Calculated properties

Q: What does optPBE-vdW give for the (11-20) surface plane of rhombohedral Ga2InRhSc4 (R-3m) (4.7 Å thick film)?
A: The N(E) within ~0.2 eV of E_F is 1.052 states/eV per atom.

Q: What does DFT-PBEsol give for Ru substituting for Mo in MoP2 (Cmc21) (1 in 12)?
A: The N(E) within ~0.4 eV of E_F is 0.189 states/eV per atom.

Q: What does DFT-PBEsol give for the (11-20) surface plane of trigonal Zn2BaSb2 (P-3m1) (9.1 Å thick film)?
A: The theoretical bandgap energy is 0.60 eV.

Q: What does DFT-r2SCAN give for an In substitutional on Sn in tetragonal SnHfSr2O6 (I4/m) (1 out of 4)?
A: The total magnetic moment per cell is 1.004 μB and the largest on-site spin moment is 0.097 μB.

Task: estimate the DFT-r2SCAN result for the (100) surface plane of tetragonal AlNaI4 (I-4) (17.8 Å thick film).
Answer: valence band maximum below the vacuum level 6.79 eV

Q: What does PET-OMat-S (machine-learned potential) give for monoclinic Al3CuNiPdZr2Hf (Pm)?
A: The mean atomic volume is 16.8 Å3/atom.

Task: estimate the DFT-PBEsol result for a (001) film of Ni4Au2Sn7 (about 8 Å thick (on the ordered crystal's own axes), with Pb for the outermost Sn).
Answer: average nearest-neighbor distance 2.543 Å, vertical distance between the top and bottom atoms 7.307 Å and distance from a substituent to the closest unsubstituted atom of the slab 2.611 Å

Q: What does mBEEF give for the (100) surface plane of tetragonal ZnHg2STe2 (I-4m2) (10.9 Å thick film)?
A: The valence band maximum below the vacuum level is 5.36 eV.

Task: estimate the DFT-PBEsol result for the (100) surface of AgCuTeO (P4/nmm) (5.6 Å film).
Answer: surface energy σ 0.47 J/m²

Task: estimate the DFT-PBEsol result for the neutral Sn vacancy in hexagonal Sn2RuZr6 (P-62m) (27-atom supercell).
Answer: N(E) within ~0.4 eV of E_F 1.058 states/eV per atom

Task: estimate the rVV10 result for a neutral S-on-Se antisite in trigonal Mo3S5Se (P3m1) (supercell size: 36 atoms, reference: pure elements).
Answer: E_form -0.65 eV

Q: What does PBEsol+SOC give for the (10-11) surface plane of B35 FeGe (4.8 Å thick film)?
A: The work function φ is 4.79 eV.